Calculated properties

DFT (r2SCAN) run on AlGaPtPd (P2_1, #4), (001) surface plane finished: surface energy γ = 1.4 J/m^2
r2SCAN+rVV10 run on Be3Cd2Se4S (P1, #1), (1-10) surface plane finished: surface energy γ = 0.6 J/m^2
DFT (r2SCAN) run on Mg2Cu6Na4As4S13 (I-42m, #121), (100) surface plane finished: surface energy γ = 0.3 J/m^2
r2SCAN+rVV10 run on MnGdCe3Rb7S12 (C2, #5), (10-2) surface plane finished: surface energy γ = 0.4 J/m^2
r2SCAN+U run on MoO3 (P31c), (11-20) surface finished: surface energy γ = 0.4 J/m^2
DFT (r2SCAN) run on Y7Li3Ge2S8 (P-1, #2), (-213) surface plane finished: surface energy γ = 0.6 J/m^2
DFT (r2SCAN) run on NdKTe2 (R-3m, #166), (10-14) surface plane finished: surface energy γ = 0.3 J/m^2
DFT (r2SCAN) run on Ta2CaN2 (R-3m, #166), (01-12) surface plane finished: surface energy γ = 1.8 J/m^2